Simulation summary

r2SCAN+rVV10 run on NbS2Br2 (C2/m), for T = 300 K finished: cubic forces at classical thermal displacements percent of harmonic = 15, four phonon percent of heat carrying phonons scattering = 6, tunnelling percent of conductivity = 2
r2SCAN meta-GGA run on melilite-type Dy2Be2GeO7, for T = 600 K finished: cubic forces at classical thermal displacements percent of harmonic = 21, four phonon percent of heat carrying phonons scattering = 13, tunnelling percent of conductivity = 23
r2SCAN meta-GGA run on BaAl2P2 (P21/c), at 600 K finished: cubic forces at classical thermal displacements percent of harmonic = 27, four phonon percent of heat carrying phonons scattering = 8, tunnelling percent of conductivity = 13
r2SCAN meta-GGA run on LaYZn2As2O2 (P4mm), for T = 300 K finished: cubic forces at classical thermal displacements percent of harmonic = 18, four phonon percent of heat carrying phonons scattering = 8, tunnelling percent of conductivity = 4
r2SCAN meta-GGA run on BaSm2PtO5 (P4/mbm), for T = 600 K finished: cubic forces at classical thermal displacements percent of harmonic = 22, four phonon percent of heat carrying phonons scattering = 18, tunnelling percent of conductivity = 32
r2SCAN meta-GGA run on silver pyrotungstate (P-1), for T = 300 K finished: cubic forces at classical thermal displacements percent of harmonic = 15, four phonon percent of heat carrying phonons scattering = 19, tunnelling percent of conductivity = 28
r2SCAN+U run on LaTi(PO4)2 (C2), for T = 600 K finished: cubic forces at classical thermal displacements percent of harmonic = 19, four phonon percent of heat carrying phonons scattering = 19, tunnelling percent of conductivity = 31
r2SCAN meta-GGA run on SnGeO4 (Cmmm), for T = 600 K finished: cubic forces at classical thermal displacements percent of harmonic = 17, four phonon percent of heat carrying phonons scattering = 7, tunnelling percent of conductivity = 3
r2SCAN+U run on CaNiPd3O8 (R-3m), for T = 600 K finished: cubic forces at classical thermal displacements percent of harmonic = 19, four phonon percent of heat carrying phonons scattering = 10, tunnelling percent of conductivity = 6
r2SCAN+U run on SrMn3(P2O7)2 (P21/c), for T = 300 K finished: cubic forces at classical thermal displacements percent of harmonic = 13, four phonon percent of heat carrying phonons scattering = 7, tunnelling percent of conductivity = 19
r2SCAN meta-GGA run on InAlWO6 (P-31c), for T = 300 K finished: cubic forces at classical thermal displacements percent of harmonic = 13, four phonon percent of heat carrying phonons scattering = 3, tunnelling percent of conductivity = 5
r2SCAN meta-GGA run on tetragonal PbTiO3 (P4mm), at 600 K finished: cubic forces at classical thermal displacements percent of harmonic = 21, four phonon percent of heat carrying phonons scattering = 24, tunnelling percent of conductivity = 20
r2SCAN meta-GGA run on alpha-magnesium pyrovanadate (P21/c), for T = 600 K finished: cubic forces at classical thermal displacements percent of harmonic = 21, four phonon percent of heat carrying phonons scattering = 8, tunnelling percent of conductivity = 24
r2SCAN meta-GGA run on chondrodite (Mg5Si2O8F2), for T = 300 K finished: cubic forces at classical thermal displacements percent of harmonic = 14, four phonon percent of heat carrying phonons scattering = 4, tunnelling percent of conductivity = 7
r2SCAN+rVV10 run on AgInTeSe (Cc), for T = 300 K finished: cubic forces at classical thermal displacements percent of harmonic = 24, four phonon percent of heat carrying phonons scattering = 32, tunnelling percent of conductivity = 10
r2SCAN meta-GGA run on Mg2(SeO3)F2 (Pnma), for T = 600 K finished: cubic forces at classical thermal displacements percent of harmonic = 21, four phonon percent of heat carrying phonons scattering = 8, tunnelling percent of conductivity = 23